DFT results

crystal	symmetry	case	theory	lowest Γ-point phonon frequency excluding acoustic modes (imaginary reported as negative) [cm⁻¹]
Ag1 Cl2 Li1	P$\bar{4}$m2	-	PET-MAD-S 1.6 (machine-learned potential)	48.48
Cu3 Pb1 Sn2	R32	-	r2SCAN	61.08
Mg1 Sn2 Y1	P4/mmm	-	r2SCAN	82.84
Ag1 Cu1 P1 S4	I$\bar{4}$	-1.5% equibiaxial strain in (001)	r2SCAN	49.10